DFT results

We ran DFT-PBEsol on BaSrNb2O6 in Fm-3m and found that its crystallographic density Dx is 6.336 g/cm3, its average nearest-neighbor distance is 2.192 Å, its length of lattice vector a is 8.099 Å and its average nearest-neighbor distance at the 6-coordinate Nb site is 2.025 Å.
We ran r2SCAN+rVV10 on GaB5N3Sb3 in P3m1, trigonal (under 4.5 GPa) and found that its crystallographic density Dx is 6.209 g/cm3, its average nearest-neighbor distance is 1.925 Å and its average distance from the Sb site to its first coordination shell is 2.478 Å.